{"compound": "Ba2Sr6MnTi7O22", "space_group": "Cmm2", "method": "r2SCAN+U shifted to the HSE06 gap", "theoretical onset–gap separation (E_onset − E_gap) [eV]": 1.02, "absorption threshold for vertical transitions at α = 10 μm⁻¹ [eV]": 2.40, "linear absorption coefficient (direct transitions, 589 nm) [per μm]": 0.72, "η_max of an ideal 0.5 μm thick solar cell (direct transitions only) [%]": 10.2}
{"compound": "CsKSnO3", "space_group": "Cmcm", "method": "DFT-r2SCAN", "minimum tin–oxygen bond distance d_min [angstrom]": 1.94, "minimum potassium–oxygen bond distance d_min [angstrom]": 2.60, "minimum cesium–oxygen bond distance d_min [angstrom]": 3.02}
{"compound": "CFe2Si2Y2", "space_group": "C2/m", "method": "DFT-r2SCAN", "mean energy of the filled carbon 2p states measured from the Fermi level [eV]": -3.74}
{"compound": "AuCsPb2", "space_group": "Cmcm", "method": "DFT-r2SCAN", "Fermi-level DOS including spin-orbit effects [per eV per atom]": 0.29}
{"compound": "CaLaPd4Si4", "space_group": "P4/mmm", "method": "DFT-r2SCAN", "remark": "metallic, and in good metals electrons carry most of the heat", "B/G ratio": 2.31, "v_l [km s⁻¹]": 5.35, "shear wave velocity [km s⁻¹]": 2.81, "average sound velocity [km s⁻¹]": 3.14, "Θ_D [K]": 357, "minimum lattice thermal conductivity κ_min [W/m·K]": 0.89}
{"compound": "H9Li5Pt2", "space_group": "I4/mcm", "method": "DFT-r2SCAN", "modulus of elasticity in shear [GPa]": 18.0, "Young's modulus E [GPa]": 47.0, "transverse contraction ratio": 0.30, "density [g/cc]": 4.93, "bulk modulus [GPa]": 39.9, "universal anisotropy factor A_U": 9.2}
{"compound": "ClIOPb2", "space_group": "Cmme", "method": "r2SCAN+rVV10", "average QTAIM atomic volume of Pb [Å³]": 24.5, "average QTAIM atomic volume of O [Å³]": 14.5, "average QTAIM atomic volume of I [Å³]": 45.5, "average QTAIM atomic volume of Cl [Å³]": 25.6}
{"compound": "Cl6PdPu", "space_group": "C2/m", "method": "r2SCAN+rVV10", "average QTAIM atomic volume of Pd [Å³]": 16.5, "average QTAIM atomic volume of Pu [Å³]": 18.6, "average QTAIM atomic volume of Cl [Å³]": 29.5}
{"compound": "CsMo2O8Rh", "space_group": "C2/m", "method": "r2SCAN shifted to the HSE06 gap", "principal refractive index at 589 nm (axis inclined 5° to c)": 2.01, "b-axis refractive index at 589 nm": 2.10, "refractive index at 589 nm nearly parallel to a*": 2.16}
{"compound": "FrCaAsO4", "space_group": "P21/m", "method": "DFT-HSE06", "theoretical minimum direct energy gap [eV]": 5.45, "theoretical band-gap energy (incl. SOC) [eV]": 5.45, "theoretical lowest direct energy gap with spin–orbit effects [eV]": 5.45}
{"compound": "CaH2O2-II", "method": "DFT-r2SCAN", "average QTAIM atomic volume of Ca [Å³]": 11.7, "average QTAIM atomic volume of O [Å³]": 15.6, "average QTAIM atomic volume of H [Å³]": 2.2}
{"compound": "TaO2", "space_group": "I41/amd", "method": "DFT-r2SCAN", "remark": "metallic, and in good metals electrons carry most of the heat", "B/G ratio": 2.02, "v_l [km s⁻¹]": 6.01, "shear wave velocity [km s⁻¹]": 3.28, "average sound velocity [km s⁻¹]": 3.66, "Θ_D [K]": 480, "minimum lattice thermal conductivity κ_min [W/m·K]": 1.4}